{"compound": "pristine (111) facet of Pt", "system": "ordered monolayer of the sulfonic acid C6H6O3S (R-SO3H → RSO3* + ½ H2, R = phenyl)", "method": "BEEF-vdW on rev-vdW-DF2 geometries", "remark": "this kind of calculation missed its lab check; at one density or more, includes a rearrangement of the surface", "surface density that minimises the energy per adsorbed molecule (3.75, 4.28 and 5 compared) [molecules/nm²]": 3.75}
{"compound": "α-cristobalite SiO2(101) with 4.9 single Si-OH groups per nm²", "system": "reaction O-Sb(OEt)2* + H2O + H2O → O-Sb(OH)(OEt)* + EtOH + H2O (co-reactant's ligand exchange; following O-H* + Sb(OEt)3 → O-Sb(OEt)2* + EtOH; the grafted Sb is bonded to one O of the surface), 1.63 nm² cell", "method": "transition-state theory on r2SCAN+rVV10", "remark": "this method missed its lab check on barriers; the products lie above the transition state", "log k (base 10, s⁻¹) referenced to the adsorbed state, T = 100 °C": 3.4, "log k (base 10, s⁻¹) referenced to the adsorbed state, T = 200 °C": 5.1, "log k (base 10, s⁻¹) referenced to the adsorbed state, T = 300 °C": 6.3, "log k (base 10, s⁻¹) referenced to the adsorbed state, T = 400 °C": 7.1}